First-principles data

r2SCAN meta-GGA gives CuTaO3F (space group P-1) an electron effective mass for density of states calculations of 11 m_e, a CB effective density of states at room temperature of 9e+20 cm^-3, a gap to the next-higher conduction band in the same spin channel of 0.02 eV, an effective mass of holes of 17 m_e, a valence band DOS mass of 11 m_e and a valence band effective density of states Nv at room temperature of 9.3e+20 cm^-3.
r2SCAN+rVV10 gives COS (carbonyl sulphide) (space group R3m) an electron effective mass for density of states calculations of 7.1 m_e, a CB effective density of states at room temperature of 4.8e+20 cm^-3, an energy difference between the first and second conduction bands of 0.00 eV, an effective mass of holes of 3.7 m_e, a valence band DOS mass of 7.7 m_e and a valence band effective density of states Nv at room temperature of 5.3e+20 cm^-3.
r2SCAN meta-GGA gives CsKF3 (space group P2_1/m) an electron effective mass for density of states calculations of 25 m_e, a CB effective density of states at room temperature of 3.1e+21 cm^-3, a gap to the next-higher conduction band in the same spin channel of 0.00 eV, an effective mass of holes of 35 m_e, a valence band DOS mass of 20 m_e and a valence band effective density of states Nv at room temperature of 2.3e+21 cm^-3.
r2SCAN+rVV10 predicts that ordered Cs0.5Rb1.5S (space group P-4m2) has an electron effective mass for density of states calculations of 0.36 m_e, a CB effective density of states at room temperature of 5.4e+18 cm^-3, an energy difference between the first and second conduction bands of 0.77 eV, an effective mass of holes of 3.1 m_e, a valence band DOS mass of 3.1 m_e and a valence band effective density of states Nv at room temperature of 1.4e+20 cm^-3.
r2SCAN+U predicts that Ba2LaFeO6 (space group Fm-3m) has an electron effective mass for density of states calculations of 6.7 m_e, a CB effective density of states at room temperature of 4.3e+20 cm^-3, a gap to the next-higher conduction band in the same spin channel of 0.00 eV, an effective mass of holes of 3.4 m_e, a valence band DOS mass of 10 m_e and a valence band effective density of states Nv at room temperature of 8.4e+20 cm^-3.
r2SCAN meta-GGA gives Sc3VO7 (space group C222_1) an electron effective mass for density of states calculations of 2.3 m_e, a CB effective density of states at room temperature of 8.8e+19 cm^-3, an energy difference between the first and second conduction bands of 0.12 eV, an effective mass of holes of 1.7 m_e, a valence band DOS mass of 1.7 m_e and a valence band effective density of states Nv at room temperature of 5.8e+19 cm^-3.
r2SCAN+U predicts that MgMn5Cr(PO4)6 (space group P1) has an electron effective mass for density of states calculations of 12 m_e, a CB effective density of states at room temperature of 9.9e+20 cm^-3, a gap to the next-higher conduction band in the same spin channel of 0.23 eV, an energy offset to the CBM of the other spin channel of 0.02 eV, an effective mass of holes of 7.8 m_e and a valence band DOS mass of 6.1 m_e.
r2SCAN+U predicts that CeAc2NiO6 (space group C2/m) has an electron effective mass for density of states calculations of 41 m_e, a CB effective density of states at room temperature of 6.7e+21 cm^-3, a gap to the next-higher conduction band in the same spin channel of 0.02 eV, an effective mass of holes of 1.4 m_e, a valence band DOS mass of 2.5 m_e and a valence band effective density of states Nv at room temperature of 9.7e+19 cm^-3.
r2SCAN meta-GGA predicts that LaYZr2O7 (space group Imma) has an electron effective mass for density of states calculations of 0.86 m_e, a CB effective density of states at room temperature of 2e+19 cm^-3, an energy difference between the first and second conduction bands of 1.03 eV, an effective mass of holes of 1.8 m_e, a valence band DOS mass of 3.4 m_e and a valence band effective density of states Nv at room temperature of 1.6e+20 cm^-3.
r2SCAN meta-GGA gives Pa2PoO7 (space group R-3m) an electron effective mass for density of states calculations of 24 m_e, a CB effective density of states at room temperature of 3e+21 cm^-3, an energy difference between the first and second conduction bands of 0.00 eV, an effective mass of holes of 2.0 m_e, a valence band DOS mass of 9.1 m_e and a valence band effective density of states Nv at room temperature of 6.9e+20 cm^-3.
r2SCAN+rVV10 gives C3H7NO2S (space group P212121) an electron effective mass for density of states calculations of 4.8 m_e, a CB effective density of states at room temperature of 2.7e+20 cm^-3, an energy difference between the first and second conduction bands of 0.00 eV, an effective mass of holes of 12 m_e, a valence band DOS mass of 16 m_e and a valence band effective density of states Nv at room temperature of 1.6e+21 cm^-3.
r2SCAN meta-GGA predicts that BiCu2O2(PO4) (space group Pnma) has an electron effective mass for density of states calculations of 10 m_e, a CB effective density of states at room temperature of 7.9e+20 cm^-3, a gap to the next-higher conduction band in the same spin channel of 0.00 eV, an effective mass of holes of 6.1 m_e, a valence band DOS mass of 5.1 m_e and a valence band effective density of states Nv at room temperature of 2.9e+20 cm^-3.
r2SCAN+rVV10 predicts that C11H11NO6 (space group P-1) has an electron effective mass for density of states calculations of 12 m_e, a CB effective density of states at room temperature of 1.1e+21 cm^-3, an energy difference between the first and second conduction bands of 0.01 eV, an effective mass of holes of 3.6 m_e, a valence band DOS mass of 9.0 m_e and a valence band effective density of states Nv at room temperature of 6.7e+20 cm^-3.
r2SCAN meta-GGA predicts that Rb2Zn3GeP4 (space group C222) has an electron effective mass for density of states calculations of 0.45 m_e, a CB effective density of states at room temperature of 7.5e+18 cm^-3, an energy difference between the first and second conduction bands of 1.40 eV, an effective mass of holes of 0.63 m_e, a valence band DOS mass of 2.4 m_e and a valence band effective density of states Nv at room temperature of 9.5e+19 cm^-3.
r2SCAN meta-GGA predicts that CaMnSn (space group P4/nmm) has an electron effective mass for density of states calculations of 1.4 m_e, a CB effective density of states at room temperature of 4.3e+19 cm^-3, a gap to the next-higher conduction band in the same spin channel of 0.00 eV, an effective mass of holes of 0.46 m_e, a valence band DOS mass of 1.6 m_e and a valence band effective density of states Nv at room temperature of 5e+19 cm^-3.
r2SCAN+rVV10 gives C7H6CuIN4 (space group P-1) an electron effective mass for density of states calculations of 5.8 m_e, a CB effective density of states at room temperature of 3.5e+20 cm^-3, an energy difference between the first and second conduction bands of 0.22 eV, an effective mass of holes of 4.9 m_e, a valence band DOS mass of 5.7 m_e and a valence band effective density of states Nv at room temperature of 3.4e+20 cm^-3.
r2SCAN+rVV10 gives KCdIrCl6 (space group P312) an electron effective mass for density of states calculations of 6.3 m_e, a CB effective density of states at room temperature of 4e+20 cm^-3, an energy difference between the first and second conduction bands of 0.10 eV, an effective mass of holes of 5.3 m_e, a valence band DOS mass of 12 m_e and a valence band effective density of states Nv at room temperature of 1.1e+21 cm^-3.
r2SCAN+rVV10 predicts that CsYZn2Cl8 (space group R-3) has an electron effective mass for density of states calculations of 6.3 m_e, a CB effective density of states at room temperature of 4e+20 cm^-3, an energy difference between the first and second conduction bands of 0.05 eV, an effective mass of holes of 8.5 m_e, a valence band DOS mass of 12 m_e and a valence band effective density of states Nv at room temperature of 1.1e+21 cm^-3.
r2SCAN+rVV10 gives C20H22CuO4 (space group P-1) an electron effective mass for density of states calculations of 16 m_e, a CB effective density of states at room temperature of 1.6e+21 cm^-3, a gap to the next-higher conduction band in the same spin channel of 0.52 eV, an energy offset to the CBM of the other spin channel of 0.53 eV, an effective mass of holes of 2.9 m_e and a valence band DOS mass of 5.3 m_e.
r2SCAN+rVV10 gives Ca2MgBi2 (space group Ibam) an electron effective mass for density of states calculations of 0.65 m_e, a CB effective density of states at room temperature of 1.3e+19 cm^-3, an energy difference between the first and second conduction bands of 0.20 eV, an effective mass of holes of 0.44 m_e, a valence band DOS mass of 0.51 m_e and a valence band effective density of states Nv at room temperature of 9.2e+18 cm^-3.
r2SCAN meta-GGA gives SnP3O9 (space group P312) an electron effective mass for density of states calculations of 1.3 m_e, a CB effective density of states at room temperature of 3.9e+19 cm^-3, an energy difference between the first and second conduction bands of 1.67 eV, a valence band DOS mass of 23 m_e, a valence band effective density of states Nv at room temperature of 2.8e+21 cm^-3 and an energy spacing of the two uppermost valence bands of 1.36 eV.
r2SCAN meta-GGA gives Na2CuPd2O6 (space group C2/m) an electron effective mass for density of states calculations of 3.1 m_e, a CB effective density of states at room temperature of 1.3e+20 cm^-3, a gap to the next-higher conduction band in the same spin channel of 0.05 eV, an effective mass of holes of 24 m_e, a valence band DOS mass of 17 m_e and a valence band effective density of states Nv at room temperature of 1.7e+21 cm^-3.
r2SCAN+rVV10 gives TlCaPO4 (space group P2_1/m) an electron effective mass for density of states calculations of 1.4 m_e, a CB effective density of states at room temperature of 3.9e+19 cm^-3, an energy difference between the first and second conduction bands of 0.00 eV, an effective mass of holes of 3.6 m_e, a valence band DOS mass of 9.1 m_e and a valence band effective density of states Nv at room temperature of 6.8e+20 cm^-3.
r2SCAN+U+rVV10 gives NaLi2TiBr6 (space group P1) an electron effective mass for density of states calculations of 5.0 m_e, a CB effective density of states at room temperature of 2.8e+20 cm^-3, a gap to the next-higher conduction band in the same spin channel of 0.03 eV, an energy offset to the CBM of the other spin channel of 0.68 eV, an effective mass of holes of 4.9 m_e and a valence band DOS mass of 3.6 m_e.